DFT results

Compound, Space group, Theory, Remark, "Energy of mixing ΔE_mix (reference states: Sr2TiNbO6 and Sr2HfNbO6, both in space group P4/mmm) [meV/atom]"
ordered Sr2Hf0.5Ti0.5NbO6, I4/mmm, PBEsol, doubtful: the cell and its end members may not have kept one structure, -0.802